DFT results

Nb_2/SiO2(101) (α-cristobalite, 2.4 OSiMe3 nm⁻², 2.4 OH nm⁻²), most stable configuration found, no reaction with the surface by HSE06+D3(BJ)//r²SCAN+rVV10 (remark: the same calculation in r2SCAN+rVV10 missed its lab check; may include a change of the surface itself; an atom lies within the surface; rests on an intact structure that is metastable against reacting with the surface; the flat form isn't level) → average binding energy per atom of the supported cluster, free-atom reference (positive = bound) 2.46 eV
Nb_n cluster (n = 4) adsorbed on a 1T-phase HfS2 monolayer, most stable configuration found, no reaction with the surface by DFT (PBEsol) (remark: the same calculation in r2SCAN+rVV10 missed its lab check; rests on an intact structure that is metastable against reacting with the surface; the program warned about an electronic state) → average binding energy per atom of the supported cluster, free-atom reference (positive = bound) 5.99 eV
Mn_4 supported on CH3-passivated Si(111), every top-layer Si atom capped by a single CH3, most stable configuration found, no reaction with the surface by r²SCAN+rVV10 (remark: this method missed its lab check; rests on an intact structure that is metastable against reacting with the surface) → average binding energy per atom of the supported cluster, free-atom reference (positive = bound) 1.17 eV
Ti_2 on hydroxylated m-HfO2(-111) (2.3 terminal and 2.3 bridging OH groups per nm²), lowest energy found, reactions with the surface allowed by HSE06+D3(BJ)//r²SCAN+rVV10 (remark: the same calculation in r2SCAN+rVV10 missed its lab check; it reacts with the surface, and a lower structure may well be missing) → average binding energy per atom of the supported cluster, free-atom reference (positive = bound) 2.98 eV
3-atom Sn cluster on clean Ge(100), p(2×2) asymmetric-dimer reconstruction, most stable configuration found, no reaction with the surface by DFT (PBEsol) (remark: the same calculation in r2SCAN+rVV10 missed its lab check; the program warned about an electronic state; the flat form isn't level) → average binding energy per atom of the supported cluster, free-atom reference (positive = bound) 3.68 eV
Sn_3 on TiN(111):F, with F in all sites of the next N layer, most stable configuration found, no reaction with the surface by r²SCAN+rVV10 (remark: this method missed its lab check; an idealized termination) → average binding energy per atom of the supported cluster, free-atom reference (positive = bound) 2.02 eV